Simulation summary

With r2SCAN+rVV10, we obtain for the (010) surface plane of lithium monophosphide (LiP) (P2_1/c) (film 12.3 angstroms in thickness) a specific surface energy of 0.91 J m⁻².
Calculations on the (110) Cl6 Cs2 K1 Rh1 surface (Fm-3m) (film 14.9 angstroms in thickness) with MACE-MPA-0 (machine-learned potential) yield a specific surface energy of 0.22 J m⁻².
Calculations on the (0001) surface of TaIr3 (R-3m) (4.5 Å film) with DFT-HSE06 (remark: doubtful: it includes the strain energy of another functional's geometry) yield a specific surface energy of 2.90 J m⁻².
Calculations on the (100) As1 Ir1 Te1 surface (Pmn2_1) (film 17.7 angstroms in thickness) with DFT-HSE06 (remark: doubtful: it includes the strain energy of another functional's geometry) yield a specific surface energy of 1.48 J m⁻².
With BEEF-vdW, we obtain for the (100) surface of Cu7GaSi2 (I4/mmm) (7.9 Å film) (remark: doubtful: it includes the strain energy of another functional's geometry) a specific surface energy of 1.06 J m⁻².
Calculations on the (001) Cu1 Te1 Y2 surface (Cmcm) (film 8.7 angstroms in thickness) with DFT-HSE06 (remark: doubtful: it includes the strain energy of another functional's geometry) yield a specific surface energy of 0.97 J m⁻².
With PET-MAD-S 1.6 (machine-learned potential), we obtain for the (110) surface of Y3Cu4Zn2 (C2/m) (15.5 Å film) a specific surface energy of 1.21 J m⁻².
Calculations on the (100) Nb1 Ni1 Si2 surface (P4/nmm) (film 5.3 angstroms in thickness) with TM (remark: doubtful: it includes the strain energy of another functional's geometry) yield a specific surface energy of 2.76 J m⁻².